DFT results

CsSr2O6I in R-3 / SevenNet-l3i5+D3(BJ) (machine-learned potential) / atomic volume 18 Å3/atom